| crystal | symmetry | system | functional | E_surf [J/m²] |
|---|---|---|---|---|
| Ba2MnZn2As2O2 | I4/mmm | (118) surface | r²SCAN | 0.70 |
| SrLaAl3O7 (221) | Cmm2, No. 35 | - | r²SCAN | 1.35 |
| Li3Ba2MgSb4 | P-4m2 | (112) surface | r²SCAN | 0.57 |
| α-Pt2Si (101) | - | - | RPBE | 1.05 |